## 3-atom Mo nanocluster on a single-layer 1T-PtSe2 nanosheet, unreacted with the surface
rev-vdW-DF2 results
remark: the same calculation in r2SCAN+rVV10 missed its lab check; rests on an intact structure that is metastable against reacting with the surface; a lower structure may have been missed; the flat form isn't level
energy of the heaped or upright form less the flat-lying form: 0.42 eV

## the gas-phase dissociation GeMe3(acac)⁻ → GeMe2(acac)⁻ (rearranged) + CH3, acac: acetylacetonato
ωB97M-V//ωB97X-D3(BJ) results
remark: not checked against measurements; the ion is at best metastable
dissociation energy at 0 K: 1.13 eV

## interstitial H in the subsurface of Al/Ir-terminated IrAl(110), 2.0 H atoms/nm², most stable site 2.15 to 4.3 Å deep
rev-vdW-DF2 results
height of H above the clean surface's top atoms: -3.09 Å
distance from H to the nearest Ir: 1.67 Å
distance from H to the nearest Al: 2.01 Å
Bader charge of H: -0.31 e

## product complex for HfI4 + SiCl(OSiH3)3 → HfClI3 + SiI(OSiH3)3 in the gas phase, singlet; second reactant: a molecular model of a chloride; surface modeled: silica
ωB97X-D3(BJ) results
Hf-I distance (bond that the reaction breaks): 3.06 Å
Hf-I Mayer bond order (bond that the reaction breaks): 0.38
Si-Cl distance (bond that the reaction breaks): 3.63 Å
Si-Cl Mayer bond order (bond that the reaction breaks): 0.02
Hf-Cl distance (bond that the reaction forms): 2.39 Å
Hf-Cl Mayer bond order (bond that the reaction forms): 1.05

## alpha-quartz SiO2 (P3221), vacancy of Si next to interstitial H, charge -3, atom: Si with 5 O at 1.63 to 1.84 Å, 1.8 Å from the defect
r2SCAN ΔSCF results
remark: such values missed their lab check; the frozen core may make Si's shifts 10 to 20% too large
final-state (screening) part of the Si 2p shift (relative to the perfect crystal): -0.20 eV

## the reaction HI* → H* + I* on Si-terminated TiSi(210) (axes b < c < a)
harmonic transition-state theory on r2SCAN+rVV10//rev-vdW-DF2 results
remark: the same calculation in rev-vdW-DF2 missed its lab check on barriers; the saddle is mainly another motion than the bond's breaking
log10 of the forward rate constant in s⁻¹ (200 °C): 11.9
log10 of the forward rate constant in s⁻¹ (300 °C): 12.1
log10 of the forward rate constant in s⁻¹ (400 °C): 12.3
log10 of the backward rate constant in s⁻¹ (300 °C, per site at unit coverages): 2.2
log10 of the reaction probability per collision from the gas (300 °C): 0.0

## [Ge(OH)(H2O)3]⁺ dissolved in water, seesaw, singlet
ωB97M-V/SMD//B3LYP-D4 with no outer waters results
Wiberg bond order from Ge to hydroxide: 0.82
lowest Wiberg bond order from Ge to water: 0.24
highest Wiberg bond order from Ge to water: 0.38

## diamond cubic Si (Fd-3m, #227), silicon vacancy complexed with a nitrogen substitutional (Va(Si)–N(Si)), in its lowest form at each charge
HSE06 results
remark: the spin is unsure
change in formation energy at a hydrostatic volume change of -1.5% (charge -1, Fermi level at the valence band top): -396 meV
change in formation energy at a hydrostatic volume change of +1.5% (charge -1, Fermi level at the valence band top): 364 meV
change in formation energy at +2% biaxial strain in the (001) plane in the most favourable orientation (charge -1, Fermi level at the valence band top): 223 meV
change in formation energy at +1% strain under uniaxial stress along [110] in the most favourable orientation (charge -1, Fermi level at the valence band top): -8 meV

## OH⁻-mediated Si–N bond scission in aqueous solution at a Si(NH2)-NH vertex of the Si4(NH)6 cage (silicon nitride cluster model, H on the other vertices), 3 further explicit waters, etchant at 1 mol/L, associative path
ωB97M-V/C-PCM//B3LYP-D4 results
remark: this method missed its lab check; the change with temperature is unreliable; ωB97M-V's Si-N barriers are far below those from measured etch rates
log10 of the Eyring rate per bond in s⁻¹ (80 °C, 1 mol/L of etchant): 3.2

## gaseous TiF4(NHMe2), name: (dimethylamine)tetrafluorotitanium
ωB97M-V//ωB97X-D3(BJ) results
Ti 3d share of the extra electron's orbital in the relaxed anion: 76 %
F 2p share of the extra electron's orbital in the relaxed anion: 13 %
share of the extra electron's orbital in the relaxed anion that lies outside the free atoms' occupied shells: 10 %
root-mean-square radius of the extra electron's orbital in the relaxed anion: 1.1 Å

## hydroxylated monoclinic HfO2(-111), with 2.3 terminal OH and 2.3 bridging OH per nm², band of the bend of CH bonded to two C (mixed with the bend of NH bonded to C and Hf; C-C stretch of CH bonded to two C; the 3rd highest in wavenumber of 9 such; one mode per cell) at the reacting site after the step OH* + aniline → NHPh* + H2O, 1.3 nm² cell
rev-vdW-DF2 results
remark: such values missed their lab check in r2SCAN+rVV10; the product may have lower forms
harmonic wavenumber: 1304 cm-1

## gaseous Zn(acac)2(NCMe), NCMe: acetonitrile, acac: acetylacetonato
PBE0-D3(BJ) results
dipole moment: 3.79 D
HOMO energy: -6.76 eV
theoretical HOMO-LUMO gap: 5.30 eV
zero-point energy: 714.8 kJ/mol
standard entropy at 298 K: 675 J/(mol K)
harmonic wavenumber of the strongest infrared band: 1641 cm-1